Computed values

We ran DFT (PBEsol) on HfNbNiSi₂ (space group C2/m, no. 12) and found that its bulk modulus B is 194 GPa.
We ran PET-OMat-S (machine-learned potential) on Sc₅As₄Se (space group I4/m, no. 87) and found that its bulk modulus B is 83 GPa.
We ran MACE-MPA-0 (machine-learned potential) on Fe₃Pt₅Co₂ (space group P2/m, no. 10) and found that its bulk modulus B is 216 GPa.
When TiNiCu2 (space group P21/m) is calculated with DFT (PBEsol), the bulk modulus B is 168 GPa.
We ran rVV10 on Hf₂SnSe₅Te (space group Cm, no. 8) and found that its bulk modulus B is 30 GPa.
We ran DFT (PBEsol) on Sc6SbSe5 (space group C2/m) and found that its bulk modulus B is 86 GPa.
We ran DFT (PBEsol) on Mg₃La₃Pt₂Pd (space group P6̄2m, no. 189) and found that its bulk modulus B is 75 GPa.
We ran PET-OMat-S (machine-learned potential) on FeCo₄Pd₃Pt₂ (space group Pmmm, no. 47) and found that its bulk modulus B is 138 GPa.
When MnCu₃Fe₂Ge₆ (space group C2/m, no. 12) is calculated with PET-OMat-S (machine-learned potential), the bulk modulus B is 103 GPa.
We ran PET-OMAD-S (machine-learned potential) on TlIn3Cu2Cl4Br4 (space group Amm2) and found that its bulk modulus B is 33 GPa.
We ran PET-OMat-S (machine-learned potential) on Ta₄PtNi (space group P4/mcc, no. 124) and found that its bulk modulus B is 219 GPa.
When Gd3CuO6 (space group P-1) is calculated with r2SCAN meta-GGA, the bulk modulus B is 138 GPa.
When RbCd4P2As (space group R-3m) is calculated with MACE-MPA-0 (machine-learned potential), the bulk modulus B is 37 GPa.
When MgGa₂Se₂Te₂ (space group P1, no. 1) is calculated with r2SCAN meta-GGA, the bulk modulus B is 33 GPa.
We ran vdW-DF-cx on CsRbH₂Br₂Cl₂ (space group C2, no. 5) and found that its bulk modulus B is 13 GPa.
When InGa₂P₂Sb (space group Cm, no. 8) is calculated with MACE-MPA-0 (machine-learned potential), the bulk modulus B is 60 GPa.
We ran DFT (PBEsol) on Ta3Mo8 (space group C2/m) and found that its bulk modulus B is 263 GPa.
We ran r2SCAN meta-GGA on Al₂Nb₂C₃ (space group C2/m, no. 12) and found that its bulk modulus B is 195 GPa.
When CuNiZn2Si (space group P2/m) is calculated with DFT (PBEsol), the bulk modulus B is 137 GPa.
When Ru₂IrCo (space group P6̄m2, no. 187) is calculated with SevenNet-l3i5 (machine-learned potential), the bulk modulus B is 253 GPa.
When MgVO₃ (space group Cmcm, no. 63) is calculated with DFT (PBEsol), the bulk modulus B is 116 GPa.
We ran r2SCAN meta-GGA on ZnHgGe₂P₃As (space group P1, no. 1) and found that its bulk modulus B is 76 GPa.
We ran Stillinger-Weber (force field) on Cd₃ZnS₃Se (space group Cm, no. 8) and found that its bulk modulus B is 65 GPa.
We ran PET-OMat-S (machine-learned potential) on RhSn₄ (space group P4/nbm, no. 125) and found that its bulk modulus B is 54 GPa.